Formula, Space group, Case, Theory, Remark, Result, observed
TiNi3PtAl, I4/mmm, partner: Cu(001), DFT-r2SCAN, -, work of adhesion to Cu(001) by r2SCAN 4.00 J/m²; wetting ratio with Cu(001) by r2SCAN 1.14, -
"junction between In0.9375Al0.0625As0.3125P0.6875 and ZnTe, coherently strained to (110)-oriented InAs0.5P0.5", -, -, HSE06+SOC, -, hole barrier from the first layer into the second -0.279 eV; computed first layer's gap 0.995 eV; computed second layer's gap 2.02 eV, -
MoS2(0001) [P63/mmc] deposited on CdS(0001)A [P63mc], -, -, r2SCAN+rVV10 with HSE06 band edges, -, valence offset (film less substrate) 0.186 eV; conduction offset (film less substrate) -0.560 eV, -
F-43m NbRuSb(110) on C2221 Y3TaO7(100), -, -, r2SCAN+rVV10, -, work of separation 1.36 J/m²; shortest distance across 1.93 Å; interface dipole 2.16 eV, -
SnSe(100) [Pnma] deposited on PbTe(111) [Fm-3m], -, -, r2SCAN+rVV10 with HSE06 band edges, -, valence offset (film less substrate) -0.569 eV; conduction offset (film less substrate) 0.0281 eV, -
ZrSSe/PdS2 bilayer, -, -, HSE06 with r2SCAN's spin-orbit shift, -, computed lower sheet's gap 2.21 eV; computed upper sheet's gap 1.38 eV, -
TiSi2(010) [Fddd] on a BaSnO3(100) [Pm-3m] substrate, -, -, r2SCAN+rVV10 with HSE06 band edges, this method failed a lab check: a barrier's change between two metals on one substrate, electron barrier -0.443 eV; hole barrier 3.03 eV, -
Al0.625Ga0.375N/In0.125Al0.875N on AlN(0001), -, -, HSE06+SOC, -, electron barrier from the first layer into the second -0.179 eV; computed first layer's gap 4.69 eV; computed second layer's gap 4.46 eV, -
Ca-terminated CaZrO3(010)/Ta(110) interface, -, -, r2SCAN+rVV10, this method failed a lab check: a work of adhesion's change between two substrates, work of separation 1.66 J/m²; work of adhesion (at most twice the metal's surface energy) 1.66 J/m²; contact angle 115 degrees, -
SrNb4O6(001) [P4/mmm] deposited on Ni3Sn4(001) [C2/m], -, -, r2SCAN+rVV10, -, work of separation 1.24 J/m²; shortest distance across 3.42 Å; contact potential -2.43 eV, -
amorphous La0.6Al0.4O0.91N0.39 on 4H-SiC, -, -, r2SCAN with hybrid band edges, a learned potential made the glass; this method failed a lab check: barrier for electrons, electron barrier 0.247 eV, -
MgF2(100) [P42/mnm] deposited on LaOBr(001) [P4/nmm], -, -, r2SCAN+rVV10 with HSE06 band edges, -, valence offset (film less substrate) -3.47 eV; conduction offset (film less substrate) 1.13 eV, -
NaI(100) [Fm-3m] deposited on ScAuSn(100) [F-43m], -, -, r2SCAN+rVV10 with HSE06 band edges, -, valence offset (film less substrate) -3.63 eV; conduction offset (film less substrate) 0.678 eV, -
PbI2/MoO3 bilayer, -, -, r2SCAN+rVV10 with HSE06 band edges, "unreliable, as it has next to no gap; this method failed a lab check: barrier for holes", hole barrier from the lower sheet into the upper -2.39 eV, -
Fm-3m YP(100) on Fm-3m LiI(100), -, -, r2SCAN+rVV10, this method failed a lab check: work of separation, work of separation 0.291 J/m², -
Ge(110) [Fd-3m] deposited on CdTe(110) [F-43m], -, -, r2SCAN+rVV10 with HSE06 band edges, -, valence offset (film less substrate) 1.19 eV; conduction offset (film less substrate) 0.566 eV, "the interface of Ge with CdTe: valence band offset 0.85 eV (Ge's edge is the higher, photoemission), conduction band offset 0.08 eV (Ge's edge is the higher, amorphous Ge on cleaved CdTe, photoemission)"